{"formula": "Ba2 Ca1 O3", "sg": "P-3m1, #164", "xc": "SevenNet-0+D3(BJ) (machine-learned potential)", "shear modulus (VRH average) [GPa]": 35.55, "Hill-averaged Young's modulus [GPa]": 91.67, "elastic stiffness c11 [GPa]": 111.9, "elastic stiffness c12 [GPa]": 52.20, "elastic stiffness c13 [GPa]": 48.19, "elastic stiffness c33 [GPa]": 132.7}
{"formula": "Se1 Te1 Zr1", "sg": "P21/m, #11", "xc": "vdW-DF-C09", "DOS within ~0.4 eV of EF [states/eV per atom]": 0.216}
{"formula": "Pb1 Se5 Sn4", "sg": "C2/m, #12", "xc": "SevenNet-l3i5 (machine-learned potential)", "volume per atom [A^3/atom]": 28.3}
{"formula": "Ag2 Na1 Rb1 Se2", "sg": "C2/m, #12", "xc": "PET-OMat-S (machine-learned potential)", "shear modulus (VRH average) [GPa]": 4.30, "Hill-averaged Young's modulus [GPa]": 10.79, "Poisson's ratio from the Hill-averaged bulk and shear moduli": 0.256, "polycrystalline longitudinal elastic wave velocity vl [km s⁻¹]": 1.890, "vt (polycrystal) [km s⁻¹]": 1.082, "Debye characteristic temperature from elastic data [K]": 108.0}
{"formula": "S4 Se4 Si1 Sn3", "sg": "P2/m, #10", "xc": "rev-vdW-DF2", "electron band mass [mₑ]": 0.34}
{"formula": "Ag1 Cu1 Pt8", "sg": "P4/m, #83", "xc": "HSE06", "DOS within ~0.2 eV of EF [states/eV per atom]": 0.745}
{"formula": "B2NSb", "case": "sheet, +1.5% biaxial strain in its plane", "xc": "PBEsol", "remark": "doubtful: the gap is so narrow that the bands may be crossed or inverted", "theoretical min. direct gap [eV]": 0.134}
{"formula": "Hg1 S1 Se1 Zn1", "sg": "P63mc, #186", "xc": "PBEsol", "elastic stiffness c33 [GPa]": 113.5, "elastic stiffness c44 [GPa]": 17.33, "median photon energy of the optical transitions [eV]": 3.854, "Poisson's ratio from the Hill-averaged bulk and shear moduli": 0.350, "polycrystalline longitudinal elastic wave velocity vl [km s⁻¹]": 3.694, "vt (polycrystal) [km s⁻¹]": 1.776}
{"formula": "CdIn2SnAs3P", "sg": "Cc", "xc": "PET-OMAD-S (machine-learned potential)", "vt (polycrystal) [km s⁻¹]": 2.143, "Debye characteristic temperature from elastic data [K]": 236.5}
{"formula": "Mg1 Ni9 Y2", "sg": "R3m, #160", "xc": "PBEsol", "volume per atom [A^3/atom]": 13.3}
{"formula": "S4 Sn2 Te2 Zr1", "sg": "P-3m1, #164", "xc": "LDA", "DOS within ~0.2 eV of EF [states/eV per atom]": 0.360}
{"formula": "Mg2MnSe3", "sg": "Imm2", "case": "at 1 GPa", "xc": "PBEsol", "electron band mass [mₑ]": 1.76}
{"formula": "Hf1 Se10 Sn4", "sg": "P-3m1, #164", "case": "-4.5% strain along [1-100], no Poisson relaxation", "xc": "rev-vdW-DF2", "remark": "doubtful: the gap is so narrow that the bands may be crossed or inverted", "theoretical min. direct gap [eV]": 0.581}
{"formula": "Ba2Cu2ZnO2S2", "sg": "I4/mmm", "xc": "r2SCAN", "enthalpy of formation [eV atom⁻¹]": -1.64}
{"formula": "CsNaPdSe2", "sg": "Imm2", "xc": "TASK", "hole conductivity effective mass (directional harmonic mean) [mₑ]": 1.102}
{"formula": "As1 Li1 Ni1", "sg": "F-43m, #216", "xc": "mBEEF", "volume per atom [A^3/atom]": 13.6}